compound & symmetry & system & theory & remark & calculated energy gap of the photodiode's absorbing layer [eV] \\
\hline
orthorhombic CaSnO3 & - & wavelength: 193, thickness: 2000, diameter: 80, bias: 5, gap: HSE06, bands: semilocal & HSE06, with r2SCAN's spin-orbit correction & - & 4.23 \\
KTmO2 & R-3m, no. 166 & wavelength: 213, thickness: 1200, diameter: 40, bias: 3, gap: HSE06, bands: semilocal, hole mobility: 2.5 & HSE06, without spin-orbit coupling & with an input set by hand; 4f levels left out & 5.66 \\
GeO & P212121 & - & HSE06, with r2SCAN's spin-orbit correction & - & 1.63 \\
cubic Tm2O3 & - & wavelength: 213, thickness: 1200, diameter: 40, bias: 3, gap: HSE06, bands: semilocal & HSE06, without spin-orbit coupling & 4f levels left out & 5.63 \\
tetragonal spinel Zn2GeO4 & - & wavelength: 266, thickness: 1200, diameter: 40, bias: 3, gap: HSE06, bands: semilocal & HSE06, with r2SCAN's spin-orbit correction & - & 3.74 \\
zincblende CdSe & - & wavelength: 630, thickness: 500, diameter: 5, bias: 0, gap: G0W0, bands: semilocal & G0W0 from r2SCAN, with r2SCAN's spin-orbit correction & - & 1.53 \\
CdSn2O5 & Cmcm & wavelength: 355, thickness: 2000, diameter: 80, bias: 5, gap: HSE06, bands: semilocal & HSE06, with r2SCAN's spin-orbit correction & - & 2.14 \\
ordered Ge0.5Si0.5S2 & I-4, no. 82 & wavelength: 248, thickness: 2000, diameter: 50, bias: 3, gap: HSE06, bands: semilocal & HSE06, with r2SCAN's spin-orbit correction & - & 3.64 \\